Calculated properties

At the CCSD(T)//PBE0-D3(BJ) level, the gas-phase reaction Zr(MeCp)2Me(OMe) + NH3 → Zr(MeCp)2(NH2)(OMe) + CH4 (remark: not checked against measurements) shows a reaction enthalpy at 298 K of -87.8 kJ mol⁻¹. At the r2SCAN+rVV10//PBE0-D3(BJ) level, the gas-phase reaction Al(C2H5)2(acac) → Al(C2H5)(acac) + C2H5 (acac: acetylacetonate) (remark: not checked against measurements) shows a reaction enthalpy at 298 K of 283.6 kJ mol⁻¹. At the r2SCAN-D4//PBE0-D3(BJ) level, the gas-phase reaction cyclo[CH(CH3)CH2CH2CH2CH2CH2] → cyclo[C(CH3)CH2CH2CH2CH2CH2] + H (remark: not checked against measurements) shows a reaction enthalpy at 298 K of 377.8 kJ mol⁻¹. According to ωB97M-V//ωB97X-D3(BJ), vapor-phase SiH₂ insertion into a bond of AlH(CH₃)₂ producing Al(SiH₃)(CH₃)₂ has an enthalpy of reaction at 298 K of -219.1 kJ mol⁻¹, a ΔG_rxn (100 °C, 1 bar) of -166.4 kJ mol⁻¹, a ΔG_rxn (200 °C, 1 bar) of -151.8 kJ mol⁻¹, a ΔG_rxn (300 °C, 1 bar) of -137.2 kJ mol⁻¹ and a ΔG_rxn (400 °C, 1 bar) of -122.7 kJ mol⁻¹. According to PBE0-D3(BJ), the gas-phase reaction AlH2(iPr-amd) → AlH2 + iPr-amd (iPr-amd: N,N'-diisopropylacetamidinate) (remark: not checked against measurements) has a reaction enthalpy at 298 K of 492.5 kJ mol⁻¹ and an entropy change of the reaction at 298 K and 1 bar of 181 J/(mol K). At the CCSD(T)//PBE0-D3(BJ) level, the gas-phase reaction AlF3 + H2O → AlF2(OH) + HF (remark: not checked against measurements) shows a reaction enthalpy at 298 K of 40.0 kJ mol⁻¹. At the ωB97M-V//PBE0-D3(BJ) level, the gas-phase reaction Rh(CH2CHCH2)(CO)2 → Rh(CO)2 + CH2CHCH2 (remark: not checked against measurements) shows a reaction enthalpy at 298 K of 320.7 kJ mol⁻¹. At the CCSD(T)//ωB97X-D3(BJ) level, the gas-phase reaction HF + Si(NH2)4 → NH3 + SiF(NH2)3 (second reactant: a molecular model of an amino group; surface modeled: silicon nitride) (remark: not checked against measurements) shows an enthalpy of reaction at 298 K of -92.0 kJ mol⁻¹. According to ωB97M-V//PBE0-D3(BJ), the gas-phase reaction Ga(NEtMe) → GaH + MeN=CHMe (remark: not checked against measurements) has a reaction enthalpy at 298 K of 152.1 kJ mol⁻¹, a Gibbs free energy change of the reaction at 298 K and 1 bar of 109 kJ mol⁻¹, a Gibbs free energy change of the reaction at 500 K and 1 bar of 79 kJ mol⁻¹ and a Gibbs free energy change of the reaction at 700 K and 1 bar of 49 kJ mol⁻¹. According to r2SCAN-D4//ωB97X-D3(BJ), the gas-phase ligand exchange SiH2Cl2 + BH3 → SiH3Cl + BH2Cl (remark: not checked against measurements) has an enthalpy of reaction at 298 K of -7.3 kJ mol⁻¹. According to PW6B95-D3(BJ)//ωB97X-D3(BJ), the gas-phase reaction Ru(EtCp)2 + Si(OH)(NH2)3 → Ru(OSi(NH2)3)(EtCp) + EtCpH (second reactant: a molecular model of a silanol on nitride; surface modeled: silicon nitride; EtCpH: 1-ethylcyclopentadiene) (remark: not checked against measurements; the new group bends back onto the metal, which a surface may not allow) has an enthalpy of reaction at 298 K of 201.7 kJ mol⁻¹. At the PBE0-D3(BJ)//ωB97X-D3(BJ) level, the gas-phase reaction Hf(N(CH3)2)3Cp + C6H5OH → Hf(OC6H5)(N(CH3)2)2Cp + HN(CH3)2 (second reactant: a molecular model of a phenolic hydroxyl; surface modeled: an oxidised carbon mask, or a resist) (remark: not checked against measurements) shows an enthalpy of reaction at 298 K of -82.2 kJ mol⁻¹. According to ωB97M(2)//PBE0-D3(BJ), the gas-phase reaction AlI3 + HF → AlFI2 + HI has a reaction enthalpy at 298 K of -29.1 kJ mol⁻¹. According to RPBE//PBE0-D3(BJ), the gas-phase reaction Ti(CH3)2Cp2 → Ti(CH3)Cp2 + CH3 has a reaction enthalpy at 298 K of 146.7 kJ mol⁻¹. At the r2SCAN-D4//PBE0-D3(BJ) level, the gas-phase reaction Pt(CH3)3Cp → Pt(CH3)2Cp + CH3 (remark: not checked against measurements) shows a reaction enthalpy at 298 K of 201.8 kJ mol⁻¹. At the PBE0-D3(BJ) level, the gas-phase reaction GaBr3 + NH3 → GaBr2(NH2) + HBr (remark: not checked against measurements) shows a reaction enthalpy at 298 K of 74.1 kJ mol⁻¹ and a ΔrS(298 K, 1 bar) of 11 J/(mol K). At the r2SCAN-D4//PBE0-D3(BJ) level, the gas-phase reaction Bi(OiPr)3 + H2O → Bi(OH)(OiPr)2 + iPrOH (remark: not checked against measurements) shows a reaction enthalpy at 298 K of 2.9 kJ mol⁻¹. According to r2SCAN-D4//ωB97X-D3(BJ), the gas-phase conversion of WO₂Cl₂ to WO₂(NH₂NH)Cl via protonolysis by N₂H₄ with release of HCl (remark: the same calculation in ωB97M-V missed its lab check on transition metals' reaction enthalpies) has an enthalpy of reaction at 298 K of 9.6 kJ mol⁻¹. At the CCSD(T)//PBE0-D3(BJ) level, the gas-phase reaction Mo(EtCp)(CO)2(NO) + NH3 → Mo(NH2)(CO)2(NO) + EtCpH (remark: not checked against measurements) shows a reaction enthalpy at 298 K of 219.2 kJ mol⁻¹. According to PBE0-D3(BJ)//ωB97X-D3(BJ), the gas-phase reaction CH3CH2OH + Si(NH2)(OSiH3)3 → NH3 + Si(OSiH3)3(OCH2CH3) (second reactant: a molecular model of an amino group on oxide; surface modeled: silicon oxynitride) (remark: not checked against measurements) has an enthalpy of reaction at 298 K of -46.8 kJ mol⁻¹. At the PW6B95-D3(BJ)//ωB97X-D3(BJ) level, the gas-phase conversion of SiH₂Cl₂ to SiH₂ClI via protonolysis by HI with release of HCl shows an enthalpy of reaction at 298 K of 15.8 kJ mol⁻¹. At the ωB97M(2)//PBE0-D3(BJ) level, the gas-phase reaction ZnCl(O2CH) → ZnHCl + CO2 (remark: not checked against measurements) shows a reaction enthalpy at 298 K of 49.3 kJ mol⁻¹. At the PBE0-D3(BJ) level, the gas-phase reaction B(NiPr2)3 → BH(NiPr2)2 + iPrN=CMe2 (remark: not checked against measurements) shows a reaction enthalpy at 298 K of 90.9 kJ mol⁻¹ and a ΔrS(298 K, 1 bar) of 246 J/(mol K). According to r2SCAN+rVV10//PBE0-D3(BJ), the gas-phase reaction CH3CH(CH3)CHC(CH3)CH3 → CH3C(CH3)CHC(CH3)CH3 + H (remark: not checked against measurements) has a reaction enthalpy at 298 K of 323.0 kJ mol⁻¹. At the CCSD(T)//PBE0-D3(BJ) level, the gas-phase reaction Al(MeCp)I2 → AlHI2 + cyclo[C(CH2)CHCHCHCH] (remark: not checked against measurements) shows a reaction enthalpy at 298 K of 196.2 kJ mol⁻¹. At the CCSD(T)//ωB97X-D3(BJ) level, the vapor-phase abstraction reaction of SiF₄ with hydrogen atoms producing SiF₃ and HF shows an enthalpy of reaction at 298 K of 123.1 kJ mol⁻¹. According to PBE0-D3(BJ), the gas-phase reaction PEt3 + H2O → PEt2(OH) + C2H6 (remark: not checked against measurements) has a reaction enthalpy at 298 K of -33.4 kJ mol⁻¹ and a ΔrS(298 K, 1 bar) of 8 J/(mol K). At the ωB97M-V//PBE0-D3(BJ) level, the gas-phase reaction ZrCp2Me2 + HF → ZrCpMe2F + CpH (remark: not checked against measurements) shows a reaction enthalpy at 298 K of -9.4 kJ mol⁻¹, a Gibbs free energy change of the reaction at 298 K and 1 bar of -28 kJ mol⁻¹, a Gibbs free energy change of the reaction at 500 K and 1 bar of -39 kJ mol⁻¹ and a Gibbs free energy change of the reaction at 700 K and 1 bar of -50 kJ mol⁻¹. At the ωB97M(2)//PBE0-D3(BJ) level, the gas-phase reaction Te(OMe)2 + NH3 → Te(NH2)(OMe) + MeOH (remark: not checked against measurements) shows a reaction enthalpy at 298 K of 8.2 kJ mol⁻¹. At the r2SCAN-D4//PBE0-D3(BJ) level, the gas-phase reaction Ni(hfac)2 + H2O → Ni(OH)(hfac) + Hhfac (hfac: hexafluoroacetylacetonato) (remark: not checked against measurements; a ground state's spin is unsure) shows a reaction enthalpy at 298 K of 122.6 kJ mol⁻¹. According to optB88-vdW//PBE0-D3(BJ), the gas-phase reaction Al(CH3)F2 → AlF + CH3F (remark: not checked against measurements) has a reaction enthalpy at 298 K of 317.8 kJ mol⁻¹. At the CCSD(T)//PBE0-D3(BJ) level, the gas-phase reaction BH2N(CH3)2 → BH2NCH3 + CH3 (remark: not checked against measurements) shows a reaction enthalpy at 298 K of 376.7 kJ mol⁻¹.